The reaction Ru(dmpd)* + H2 → RuH(dmpd)* + H* (with that H on an atom that held the fragment) on hydroxylated monoclinic ZrO2(-111), with 4.5 bridging OH per nm², carrying the product of O-H* + Ru(dmpd)2 → O-Ru(dmpd)* + Hdmpd (1.33 nm² cell) was studied in r2SCAN+rVV10 (remark: the precursor's own reaction is doubtful), where its d(H–O) of the new bond in the product equals 0.97 angstrom and its d(Ru–H) of the new bond in the product equals 1.66 angstrom.